Simulation summary

HfZrS3 (C2/m) was studied in PBEsol, where its calculated band gap equals 0.00 eV.